hydroxylated monoclinic HfO₂(1̄11) surface with terminal and bridging OH densities of 2.3 and 2.3 nm⁻², respectively, reaction O-H* + VO(OiPr)3 → O-VO(OiPr)2* + iPrOH (first ligand exchange), 1.31 nm² cell
functional: rev-vdW-DF2//r2SCAN+rVV10
remark: r2SCAN+rVV10 missed its lab check on barriers; includes a rearrangement after desorption
overall barrier (largest rise from any state to a later one, desorption included): 0.39 eV

amorphous SiO₂ with an OH coverage of 4.1 nm⁻², etch step (*O)3Si(OH) + HF(g) + H2O(g) → (*O)2SiF(OH) + *OH + H2O(g) (HF breaking the Si-O back bond, with H2O as the proton's relay), at a site where one Si atom starts bonded to O at 1.60, O at 1.63, O at 1.64, O at 1.64 Å, 1.45 nm² cell
functional: RPBE//r2SCAN+rVV10
remark: r2SCAN+rVV10 missed its lab check on barriers; a better way to the gas may need less; a higher saddle may lie on the way; one patch of a glass that a learned potential made; one site of one small amorphous model; the surface is metastable, as it has a lower form
overall barrier (largest rise from any state to a later one, desorption included): 1.45 eV